Simulation summary

- a-As₂Se₃, reaction As-Se + NH3 → As-NH2 + H-Se of one molecule with one As-Se bond, at one 2.5 Å bond picked as typical, with the attacked As bonded to 3 Se, and the leaving Se to 2 As at an angle of 88° to the bond: transition-state theory on r²SCAN+rVV10 (remark: not checked against measurements; a learned potential made the glass; the attacked bond doesn't fully break; no tunnelling or back reaction) log10 of the pre-exponential factor in s⁻¹ at 25 °C, including the zero-point contribution 15.0, decadic logarithm of the rate coefficient in s⁻¹ for a molecule in the site neighbouring the bond at 400 °C 4.1, log10(r/s⁻¹) for the per-bond rate r at 400 °C and an equilibrium gas pressure of 1 bar -3.9, log10 of the pre-exponential factor in s⁻¹ at 400 °C, including the zero-point contribution 13.4, decadic logarithm of the rate coefficient in s⁻¹ for a molecule in the site neighbouring the bond at 900 °C 7.6, log10(r/s⁻¹) for the per-bond rate r at 900 °C and an equilibrium gas pressure of 1 bar 0.1
- a-GeSe₂, reaction Se-Se + H2 → Se-H + H-Se of one molecule with one Se-Se bond, at one 2.31 Å bond picked for a low transition state and for a low product, with the attacked Se bonded to 1 Se and 1 Ge, and the leaving Se to 1 Se and 1 Ge at an angle of 100° to the bond: transition-state theory on r²SCAN+rVV10 (remark: not checked against measurements; a learned potential made the glass; other bonds change too; the highest of 2 saddles; a higher saddle may lie on the way; no tunnelling or back reaction) log10 of the pre-exponential factor in s⁻¹ at 25 °C, including the zero-point contribution 10.4, decadic logarithm of the rate coefficient in s⁻¹ for a molecule in the site neighbouring the bond at 400 °C 2.6, log10(r/s⁻¹) for the per-bond rate r at 400 °C and an equilibrium gas pressure of 1 bar -0.2, log10 of the pre-exponential factor in s⁻¹ at 400 °C, including the zero-point contribution 9.9, decadic logarithm of the rate coefficient in s⁻¹ for a molecule in the site neighbouring the bond at 900 °C 5.5, log10(r/s⁻¹) for the per-bond rate r at 900 °C and an equilibrium gas pressure of 1 bar 2.7
- a-SiC:H (42 at.% H, Si₄₀C₄₄H₆₀), reaction Si-C + CH3OH → Si-OCH3 + H-C of one molecule with one Si-C bond, at one 1.88 Å bond picked for a low transition state, with the attacked Si bonded to 4 C, and the leaving C to 4 Si at angles of 85°, 119° and 137° to the bond: transition-state theory on r²SCAN+rVV10 (remark: not checked against measurements; the glass is a bond-switching model; other bonds change too; the attacked bond doesn't fully break; no tunnelling or back reaction) log10 of the pre-exponential factor in s⁻¹ at 900 °C, including the zero-point contribution 12.9
- borophosphosilicate glass with a 3:2:14 molar ratio of boron to phosphorus to silicon (model composition Si₂₈B₆P₄O₇₅), reaction P=O + H2 → P(H)-OH of one molecule with one P=O bond, at one 1.46 Å bond picked for a low transition state, with the attacked P bonded to O at 1.46, O at 1.55, O at 1.57 and O at 1.57 Å, and the double bond's O to 1 P: transition-state theory on r²SCAN+rVV10 (remark: not checked against measurements; the glass is a bond-switching model; the highest of 2 saddles; rough, as the saddle's unstable mode wasn't resolved; a higher saddle may lie on the way; no tunnelling or back reaction) log10 of the pre-exponential factor in s⁻¹ at 25 °C, including the zero-point contribution 10.0, decadic logarithm of the rate coefficient in s⁻¹ for a molecule in the site neighbouring the bond at 400 °C 1.5, log10(r/s⁻¹) for the per-bond rate r at 400 °C and an equilibrium gas pressure of 1 bar -6.5, log10 of the pre-exponential factor in s⁻¹ at 400 °C, including the zero-point contribution 10.8, decadic logarithm of the rate coefficient in s⁻¹ for a molecule in the site neighbouring the bond at 900 °C 5.6, log10(r/s⁻¹) for the per-bond rate r at 900 °C and an equilibrium gas pressure of 1 bar -1.3